DFT results

HISS run on an O vacancy near the interface of amorphous SiO2 on β-Ga2O3(-201), 1.0 Å into the β-Ga2O3 from interface 1 (remark: one site in one model; a metastable level in HSE06; the same calculation in HSE06 missed its lab check) finished: thermodynamic transition level ε(+2/+1) relative to the β-Ga2O3 VBM = 3.29 eV, thermodynamic transition level ε(+1/0) relative to the β-Ga2O3 VBM = 2.97 eV